DFT results

SmRh3C (space group Pm-3m), (110) surface
functional: DFT (r2SCAN)
surface energy σ: 1.88 J/m^2

(010) CdGaSbTe surface (space group No. 29)
functional: r2SCAN+rVV10
ionisation energy: 4.91 eV

NaGdTiO₄ (space group No. 57)
functional: r2SCAN+U
bulk modulus B0: 117 GPa

Ti₆CN₂ (space group No. 136)
functional: DFT (r2SCAN)
bulk modulus B0: 209 GPa

Cd2ZnSe2S (space group Cmc21), (010) surface
functional: DFT (r2SCAN)
surface energy σ: 0.37 J/m^2

Ag₂CdSiO₄ (space group No. 82)
functional: hybrid DFT (HSE06)
calculated direct band gap: 2.19 eV
crystal density: 6.44 g/cm^3
E_hull (compound itself excluded from the hull): 78 meV/atom

(301̄) Zn₂Sn₂SbAs₃ surface (space group No. 5)
functional: r2SCAN+rVV10
surface energy σ: 0.77 J/m^2

ScRuB₂ (space group No. 62)
functional: DFT (r2SCAN)
relative spread of the superconducting gap Δk across the Fermi surface in r2SCAN: 28 %
intrinsic coherence length ξ0: 12.8 nm
intrinsic London penetration depth calculated with r²SCAN: 135 nm
λep⟨(ħω)²⟩ with the r²SCAN functional: 1327 meV²
logarithmic moment ω_log of the Eliashberg spectral function at the r2SCAN level: 30.3 meV